We ran harmonic transition-state theory on optB88-vdW//rev-vdW-DF2 on the reaction Ru(cyclo[C(CH2CH3)CCHCHCH])* → Ru* + cyclo[C(CH2CH3)CCHCHCH]* on Ru(10-15) (remark: the same calculation in rev-vdW-DF2 missed its lab check on barriers; no saddle, and the path may rise further) and found that its base-10 logarithm of the forward reaction rate constant in s⁻¹ at 200 °C is 5.8, its base-10 logarithm of the forward reaction rate constant in s⁻¹ at 300 °C is 7.1, its base-10 logarithm of the forward reaction rate constant in s⁻¹ at 400 °C is 8.0 and its base-10 logarithm of the per-site reverse rate constant in s⁻¹ at 300 °C and unit coverages is 7.6.
We ran harmonic transition-state theory on RPBE//rev-vdW-DF2 on dissociation of adsorbed SiH₃F into adsorbed SiH₂F and an adsorbed H atom on Ni-terminated δ-Ni₂Si(100) (axes b < a < c) (remark: it probably has a faster way to split) and found that its base-10 logarithm of the forward reaction rate constant in s⁻¹ at 200 °C is 11.4, its base-10 logarithm of the forward reaction rate constant in s⁻¹ at 300 °C is 11.7, its base-10 logarithm of the forward reaction rate constant in s⁻¹ at 400 °C is 12.0, its base-10 logarithm of the per-site reverse rate constant in s⁻¹ at 300 °C and unit coverages is 9.1 and its log10 of the reaction probability per incident gas molecule at 300 °C is 0.0.
When the reaction of adsorbed H₂O with adsorbed Br to give adsorbed HBr and adsorbed OH on Mo(110) pre-covered with 6.2 Br atoms per nm² (1.12 nm² of surface per periodic cell) is calculated with harmonic transition-state theory on r²SCAN+rVV10//rev-vdW-DF2 (remark: the same calculation in rev-vdW-DF2 missed its lab check on clean surfaces' barriers; the barrier may be too high, as the path starts above the reactants' lowest state; the saddle is mainly another motion than the bond's breaking), the log10(kf/s⁻¹) at 200 °C, per site at unit coverages is -5.8, the log10(kf/s⁻¹) at 300 °C, per site at unit coverages is -2.8, the log10(kf/s⁻¹) at 400 °C, per site at unit coverages is -0.7 and the base-10 logarithm of the per-site reverse rate constant in s⁻¹ at 300 °C and unit coverages is 6.4.
When Ta(CH₃)₃(NH₃)Cl₂* decomposition to Ta(CH₃)₂(NH₃)Cl₂* and CH₃* over the N-terminated (101̄1) facet of epsilon-TaN is calculated with harmonic transition-state theory on optB88-vdW//rev-vdW-DF2 (remark: the same calculation in rev-vdW-DF2 missed its lab check on barriers; the barrier may be far too high, as the path may not begin at the reactant's lowest pose), the base-10 logarithm of the forward reaction rate constant in s⁻¹ at 200 °C is 7.0, the base-10 logarithm of the forward reaction rate constant in s⁻¹ at 300 °C is 8.2, the base-10 logarithm of the forward reaction rate constant in s⁻¹ at 400 °C is 9.0 and the base-10 logarithm of the per-site reverse rate constant in s⁻¹ at 300 °C and unit coverages is -6.5.
We ran harmonic transition-state theory on rev-vdW-DF2 on CHOH(ads) → COH(ads) + H(ads) on Si-terminated PtSi(011) (axes b < a < c) (remark: this method missed its lab check on barriers) and found that its base-10 logarithm of the forward reaction rate constant in s⁻¹ at 200 °C is -1.9, its base-10 logarithm of the forward reaction rate constant in s⁻¹ at 300 °C is 0.6 and its base-10 logarithm of the forward reaction rate constant in s⁻¹ at 400 °C is 2.5.
When the reaction Ir(C2H4)2(acac)* → Ir(C2H4)(acac)* + C2H4* on Ir(111) (acac: acetylacetonate) is calculated with harmonic transition-state theory on rev-vdW-DF2 (remark: this method missed its lab check on barriers; it probably has a faster way to split; DFT didn't follow the whole path), the base-10 logarithm of the forward reaction rate constant in s⁻¹ at 200 °C is 8.7, the base-10 logarithm of the forward reaction rate constant in s⁻¹ at 300 °C is 9.4, the base-10 logarithm of the forward reaction rate constant in s⁻¹ at 400 °C is 9.9, the base-10 logarithm of the per-site reverse rate constant in s⁻¹ at 300 °C and unit coverages is 1.6 and the log10 of the reaction probability per incident gas molecule at 300 °C is 0.0.
When Ti(C₂H₄)Br₃* decomposition to TiBr₃* + C₂H₄* on an Al-terminated γ-TiAl(110) slab is calculated with harmonic transition-state theory on r²SCAN+rVV10//rev-vdW-DF2 (remark: the same calculation in rev-vdW-DF2 missed its lab check on barriers; the slab's lower magnetic state isn't used), the base-10 logarithm of the forward reaction rate constant in s⁻¹ at 200 °C is 6.4, the base-10 logarithm of the forward reaction rate constant in s⁻¹ at 300 °C is 7.6 and the base-10 logarithm of the forward reaction rate constant in s⁻¹ at 400 °C is 8.5.
We ran harmonic transition-state theory on optB88-vdW//rev-vdW-DF2 on the dissociation step MoO(OH)Br₂(ad) → MoOBr₂(ad) + OH(ad) on β-Mo₂N(001) with mixed Mo/N termination (remark: the same calculation in rev-vdW-DF2 missed its lab check on barriers) and found that its base-10 logarithm of the forward reaction rate constant in s⁻¹ at 200 °C is 3.0, its base-10 logarithm of the forward reaction rate constant in s⁻¹ at 300 °C is 4.8, its base-10 logarithm of the forward reaction rate constant in s⁻¹ at 400 °C is 6.1 and its base-10 logarithm of the per-site reverse rate constant in s⁻¹ at 300 °C and unit coverages is 11.8.
When splitting of chemisorbed CH₃OH into adsorbed CH₃O and a hydrogen adatom on Al-terminated Al₃Ti(110) is calculated with harmonic transition-state theory on RPBE//rev-vdW-DF2, the base-10 logarithm of the forward reaction rate constant in s⁻¹ at 200 °C is 7.9, the base-10 logarithm of the forward reaction rate constant in s⁻¹ at 300 °C is 8.8, the base-10 logarithm of the forward reaction rate constant in s⁻¹ at 400 °C is 9.4, the base-10 logarithm of the per-site reverse rate constant in s⁻¹ at 300 °C and unit coverages is 2.6 and the log10 of the reaction probability per incident gas molecule at 300 °C is -5.5.
When W(OH)Cl₄* dissociation to WCl₄* + OH* on Si-terminated WSi₂(112) (tetragonal phase) is calculated with harmonic transition-state theory on RPBE//rev-vdW-DF2 (remark: the surface itself rearranges; a reactant or product has no intact minimum), the base-10 logarithm of the forward reaction rate constant in s⁻¹ at 200 °C is 11.3, the base-10 logarithm of the forward reaction rate constant in s⁻¹ at 300 °C is 11.7 and the base-10 logarithm of the forward reaction rate constant in s⁻¹ at 400 °C is 12.0.
We ran harmonic transition-state theory on RPBE//rev-vdW-DF2 on the reaction Al(Cp)* → Al* + (Cp)* on Al/Sc-terminated Al3Sc(111) and found that its base-10 logarithm of the forward reaction rate constant in s⁻¹ at 200 °C is 4.2, its base-10 logarithm of the forward reaction rate constant in s⁻¹ at 300 °C is 5.6, its base-10 logarithm of the forward reaction rate constant in s⁻¹ at 400 °C is 6.5, its base-10 logarithm of the per-site reverse rate constant in s⁻¹ at 300 °C and unit coverages is 5.9 and its log10 of the reaction probability per incident gas molecule at 300 °C is -0.3.
We ran harmonic transition-state theory on optB88-vdW//rev-vdW-DF2 on the reaction SiH4* + Cl* → SiH3* + HCl* on Si-terminated C54-TiSi2(111) precovered with 10.3 Cl per nm² (1.36 nm² of surface per periodic cell) (remark: the same calculation in rev-vdW-DF2 missed its lab check on clean surfaces' barriers; the surface itself rearranges; the layer rearranges into a lower form than its reference; the layer has a lower arrangement that the search missed; the layer rearranges into a higher form than its reference, and a lower one may exist; may include a further rebuilding of the surface; a lower path may have been missed; only an estimate, as no saddle converged) and found that its log10(kf/s⁻¹) at 200 °C, per site at unit coverages is -13.5, its log10(kf/s⁻¹) at 300 °C, per site at unit coverages is -9.3 and its log10(kf/s⁻¹) at 400 °C, per site at unit coverages is -6.4.
We ran harmonic transition-state theory on optB88-vdW//rev-vdW-DF2 on Al(C₂H₅)F₂* → Al(C₂H₅)F* + F* on Al/Co-terminated CoAl(110) (remark: the same calculation in rev-vdW-DF2 missed its lab check on barriers) and found that its base-10 logarithm of the forward reaction rate constant in s⁻¹ at 200 °C is 6.5, its base-10 logarithm of the forward reaction rate constant in s⁻¹ at 300 °C is 7.6, its base-10 logarithm of the forward reaction rate constant in s⁻¹ at 400 °C is 8.5, its base-10 logarithm of the per-site reverse rate constant in s⁻¹ at 300 °C and unit coverages is 12.0 and its log10 of the reaction probability per incident gas molecule at 300 °C is 0.0.
When splitting of chemisorbed SiClF₃ into adsorbed SiF₃ and a chlorine adatom on Si-terminated NiSi₂(111) is calculated with harmonic transition-state theory on rev-vdW-DF2 (remark: this method missed its lab check on barriers), the base-10 logarithm of the forward reaction rate constant in s⁻¹ at 200 °C is 4.8, the base-10 logarithm of the forward reaction rate constant in s⁻¹ at 300 °C is 6.1, the base-10 logarithm of the forward reaction rate constant in s⁻¹ at 400 °C is 7.0, the base-10 logarithm of the per-site reverse rate constant in s⁻¹ at 300 °C and unit coverages is -0.8 and the log10 of the reaction probability per incident gas molecule at 300 °C is -7.7.
When the reaction Al(CH3)2Cl* → Al(CH3)Cl* + CH3* on Al/Ni-terminated NiAl(110) precovered with 12.8 Al per nm² (0.94 nm² cell) is calculated with harmonic transition-state theory on optB88-vdW//rev-vdW-DF2 (remark: the same calculation in rev-vdW-DF2 missed its lab check on clean surfaces' barriers; may be too fast, as any rise to the separated fragments isn't counted), the base-10 logarithm of the forward reaction rate constant in s⁻¹ at 200 °C is 10.8, the base-10 logarithm of the forward reaction rate constant in s⁻¹ at 300 °C is 11.1, the base-10 logarithm of the forward reaction rate constant in s⁻¹ at 400 °C is 11.3 and the log10 of the reaction probability per incident gas molecule at 300 °C is 0.0.
When Cl–Si bond cleavage in adsorbed SiCl, leaving Cl* and Si*, on tetragonal MoSi₂(112) with Si termination is calculated with harmonic transition-state theory on optB88-vdW//rev-vdW-DF2 (remark: the same calculation in rev-vdW-DF2 missed its lab check on barriers; the surface itself rearranges; the saddle has no imaginary mode on a rigid slab; the saddle is mainly another motion than the bond's breaking), the base-10 logarithm of the forward reaction rate constant in s⁻¹ at 200 °C is 10.3, the base-10 logarithm of the forward reaction rate constant in s⁻¹ at 300 °C is 10.7 and the base-10 logarithm of the forward reaction rate constant in s⁻¹ at 400 °C is 11.0.
When SiI₂ loss from the ring (cyclo[CH(SiI₂)CHCHCHCH]* → (Cp)* + SiI₂*) on the Si-terminated (011) face of IrSi with axes b < a < c is calculated with harmonic transition-state theory on optB88-vdW//rev-vdW-DF2 (remark: the same calculation in rev-vdW-DF2 missed its lab check on barriers), the base-10 logarithm of the forward reaction rate constant in s⁻¹ at 200 °C is 6.0, the base-10 logarithm of the forward reaction rate constant in s⁻¹ at 300 °C is 7.3, the base-10 logarithm of the forward reaction rate constant in s⁻¹ at 400 °C is 8.2 and the base-10 logarithm of the per-site reverse rate constant in s⁻¹ at 300 °C and unit coverages is 9.0.
We ran harmonic transition-state theory on rev-vdW-DF2 on the reaction RuCl2(CO)3* + SiCl3* → RuCl(CO)3* + SiCl4* on Ru/Si-terminated CsCl-type RuSi(110) (remark: this method missed its lab check on barriers; only an estimate, as no saddle converged; further bonds break past the saddle) and found that its log10(kf/s⁻¹) at 200 °C, per site at unit coverages is 3.5, its log10(kf/s⁻¹) at 300 °C, per site at unit coverages is 5.3, its log10(kf/s⁻¹) at 400 °C, per site at unit coverages is 6.6 and its base-10 logarithm of the per-site reverse rate constant in s⁻¹ at 300 °C and unit coverages is 13.1.
When the reaction Ti(N(CH3)2)(NH3)* → Ti(N(CH3)2)(NH2)* + H* on N/Ti-terminated TiN(100) is calculated with harmonic transition-state theory on r²SCAN+rVV10//rev-vdW-DF2 (remark: the same calculation in rev-vdW-DF2 missed its lab check on barriers; the barrier may be too low, as DFT didn't follow the whole path), the base-10 logarithm of the forward reaction rate constant in s⁻¹ at 200 °C is 10.2, the base-10 logarithm of the forward reaction rate constant in s⁻¹ at 300 °C is 10.7, the base-10 logarithm of the forward reaction rate constant in s⁻¹ at 400 °C is 11.0 and the base-10 logarithm of the per-site reverse rate constant in s⁻¹ at 300 °C and unit coverages is 0.7.
We ran harmonic transition-state theory on rev-vdW-DF2 on the reaction cyclo[CCH(O)CHCHCH]* → CCHCHCHCHO* on Rh(211) (remark: this method missed its lab check on barriers) and found that its base-10 logarithm of the forward reaction rate constant in s⁻¹ at 200 °C is 5.9, its base-10 logarithm of the forward reaction rate constant in s⁻¹ at 300 °C is 7.3, its base-10 logarithm of the forward reaction rate constant in s⁻¹ at 400 °C is 8.3 and its base-10 logarithm of the reverse reaction rate constant in s⁻¹ at 300 °C is -1.9.
We ran harmonic transition-state theory on optB88-vdW//rev-vdW-DF2 on the dissociation of CH₃N* into CH₂N* and H* on the Si-terminated HfSi(210) surface (lattice parameters b < c < a) (remark: the same calculation in rev-vdW-DF2 missed its lab check on barriers) and found that its base-10 logarithm of the forward reaction rate constant in s⁻¹ at 200 °C is 3.5, its base-10 logarithm of the forward reaction rate constant in s⁻¹ at 300 °C is 5.0, its base-10 logarithm of the forward reaction rate constant in s⁻¹ at 400 °C is 6.2 and its base-10 logarithm of the per-site reverse rate constant in s⁻¹ at 300 °C and unit coverages is 9.6.
When the decomposition SiH₃F* → SiH₃* + F* over MnP-structured RhSi (011), Si termination, axes b < a < c is calculated with harmonic transition-state theory on r²SCAN+rVV10//rev-vdW-DF2 (remark: the same calculation in rev-vdW-DF2 missed its lab check on barriers; only an estimate, as no saddle converged), the base-10 logarithm of the forward reaction rate constant in s⁻¹ at 200 °C is 10.1, the base-10 logarithm of the forward reaction rate constant in s⁻¹ at 300 °C is 10.6, the base-10 logarithm of the forward reaction rate constant in s⁻¹ at 400 °C is 11.0, the base-10 logarithm of the per-site reverse rate constant in s⁻¹ at 300 °C and unit coverages is 2.1 and the log10 of the reaction probability per incident gas molecule at 300 °C is 0.0.
When the reaction SiOC(CH3)(CHC(CH3)(O))* → acac* + Si* on Si-terminated CoSi2(111) (acac: acetylacetonate) is calculated with harmonic transition-state theory on optB88-vdW//rev-vdW-DF2 (remark: the same calculation in rev-vdW-DF2 missed its lab check on barriers), the base-10 logarithm of the forward reaction rate constant in s⁻¹ at 200 °C is 5.9, the base-10 logarithm of the forward reaction rate constant in s⁻¹ at 300 °C is 7.3, the base-10 logarithm of the forward reaction rate constant in s⁻¹ at 400 °C is 8.2 and the base-10 logarithm of the per-site reverse rate constant in s⁻¹ at 300 °C and unit coverages is 7.8.
When the reaction AlBr3* → AlBr2* + Br* on Al-terminated Al3Ta(110) is calculated with harmonic transition-state theory on optB88-vdW//rev-vdW-DF2 (remark: the same calculation in rev-vdW-DF2 missed its lab check on barriers), the base-10 logarithm of the forward reaction rate constant in s⁻¹ at 200 °C is 8.8, the base-10 logarithm of the forward reaction rate constant in s⁻¹ at 300 °C is 9.4, the base-10 logarithm of the forward reaction rate constant in s⁻¹ at 400 °C is 9.9, the base-10 logarithm of the per-site reverse rate constant in s⁻¹ at 300 °C and unit coverages is 11.7 and the log10 of the reaction probability per incident gas molecule at 300 °C is 0.0.
When the reaction CH2C* → CH2* + C* on Ni/Si-terminated NiSi(010) (axes b < a < c) is calculated with harmonic transition-state theory on optB88-vdW//rev-vdW-DF2 (remark: the same calculation in rev-vdW-DF2 missed its lab check on barriers), the base-10 logarithm of the forward reaction rate constant in s⁻¹ at 200 °C is -6.0, the base-10 logarithm of the forward reaction rate constant in s⁻¹ at 300 °C is -2.6, the base-10 logarithm of the forward reaction rate constant in s⁻¹ at 400 °C is -0.3 and the base-10 logarithm of the per-site reverse rate constant in s⁻¹ at 300 °C and unit coverages is -0.6.
We ran harmonic transition-state theory on RPBE//rev-vdW-DF2 on *Al(CH₃CH(CH₂)CH₃)(acac) → *Al(acac) + *CH₃CH(CH₂)CH₃ over IrAl(110) (Al/Ir termination, acac = acetylacetonate) (acac: acetylacetonate) and found that its base-10 logarithm of the forward reaction rate constant in s⁻¹ at 200 °C is 13.0, its base-10 logarithm of the forward reaction rate constant in s⁻¹ at 300 °C is 13.1, its base-10 logarithm of the forward reaction rate constant in s⁻¹ at 400 °C is 13.1 and its base-10 logarithm of the per-site reverse rate constant in s⁻¹ at 300 °C and unit coverages is 3.8.
We ran harmonic transition-state theory on RPBE//rev-vdW-DF2 on the reaction Al(N(CH3)2)2(Me-amd)* → Al(N(CH3)2)2* + Me-amd* on Al-terminated RuAl(100) (Me-amd: N,N'-dimethylacetamidinate) (remark: the saddle is mainly another motion than the bond's breaking) and found that its base-10 logarithm of the forward reaction rate constant in s⁻¹ at 200 °C is 8.0, its base-10 logarithm of the forward reaction rate constant in s⁻¹ at 300 °C is 9.1, its base-10 logarithm of the forward reaction rate constant in s⁻¹ at 400 °C is 9.8, its base-10 logarithm of the per-site reverse rate constant in s⁻¹ at 300 °C and unit coverages is 1.5 and its log10 of the reaction probability per incident gas molecule at 300 °C is -10.0.
We ran harmonic transition-state theory on RPBE//rev-vdW-DF2 on the reaction CH3C(CH)NC(CH3)(O)O* → CH3C(CH)NC(CH3)O* + O* on Cu(111) and found that its base-10 logarithm of the forward reaction rate constant in s⁻¹ at 200 °C is 10.9, its base-10 logarithm of the forward reaction rate constant in s⁻¹ at 300 °C is 11.3, its base-10 logarithm of the forward reaction rate constant in s⁻¹ at 400 °C is 11.6 and its base-10 logarithm of the per-site reverse rate constant in s⁻¹ at 300 °C and unit coverages is 2.8.
When the dissociation of adsorbed N(CH₃)₂ into adsorbed CH₃NCH₂ and H on W(110) is calculated with harmonic transition-state theory on RPBE//rev-vdW-DF2, the base-10 logarithm of the forward reaction rate constant in s⁻¹ at 200 °C is 8.1, the base-10 logarithm of the forward reaction rate constant in s⁻¹ at 300 °C is 8.9, the base-10 logarithm of the forward reaction rate constant in s⁻¹ at 400 °C is 9.5 and the base-10 logarithm of the per-site reverse rate constant in s⁻¹ at 300 °C and unit coverages is 0.6.